Computed values

At the r2SCAN+rVV10 level, Au₁/h-BN monolayer (single adatom) (remark: this method missed its lab check on metal adatoms) shows an adatom adsorption energy E_ads (gas-phase atom as zero, negative if bound) of -0.540 eV.
According to RPBE, diffusion of the interstitial F in bulk C11b WSi2 (remark: not checked against measurements) has an energy barrier for migration of 0.27 eV.
At the harmonic transition-state theory on r2SCAN+rVV10//rev-vdW-DF2 level, the reaction CH3* → CH2* + H* on Al-terminated Al3Ta(110) precovered with 8.6 CH3 per nm² (1.4 nm² cell) (remark: the same calculation in rev-vdW-DF2 missed its lab check on clean surfaces' barriers; the layer has a lower arrangement that the search missed; the layer rearranges into a higher form than its reference, and a lower one may exist; a lower path, on which other bonds change too, may exist; the barrier may be too low, as DFT didn't follow the whole path) shows a log10 k_f(200 °C) in s⁻¹ of 5.8, a log10 k_f(300 °C) in s⁻¹ of 7.0 and a log10 k_f(400 °C) in s⁻¹ of 7.9.
At the PBEsol ΔSCF on r2SCAN+rVV10 geometries level, a C atom (bonded to 2 H and 2 C) of intact adsorbed Si(nPr)(OMe)3 on bare (110)-oriented molybdenum surface (at a coverage of 0.65/nm²) (remark: not checked against measurements; at best metastable, as a reacted form is lower; the hole is probably overscreened in this small cell; a charge-transfer final state, so the main line may lie higher) shows a core-level C 1s binding-energy shift (relative to C bonded to 2 H and 2 C in gaseous Si(nPr)(OMe)3, after adding the adsorbate-free surface's work function) of 0.63 eV.